Q: What does r²SCAN on r²SCAN+rVV10 geometries give for a surface Cu atom (bonded to 9 Cu, and to Ge of the adsorbate; level with the adsorbate-free surface's top heavy atom; one of 3 alike) beside reacted GeH2 (split into Ge (on Cu) and 2 × H (on Cu)) on uncovered (111) face of copper (coverage 1.14 × 10¹⁴ cm⁻²) (remark: other products may be lower)?
A: The Cu Bader charge (ground state) is -0.10 e and the final-state Bader charge of Cu, including the core-hole charge is 0.39 e.